a mean-field microkinetic model on rev-vdW-DF2 (worse than guessing on published processes) gives molybdenum thermal ALD on Mo(110), precursor MoI4, second reactant O2, third reactant CH3OH (doses: 10 Pa for 2 s then 100 Pa for 10 s then 100 Pa for 10 s, with 5 s purges) (remark: this model missed its lab check; saturation is unsure, as dense layers rebuild the surface; no growth of Mo, with solid MoO2 favoured; that may be false, as this functional puts deposition too far uphill; the outcome rests on a by-product's vapour pressure, which is very unsure) a net GPC (Mo, 400 °C) of 0.00 atoms/nm².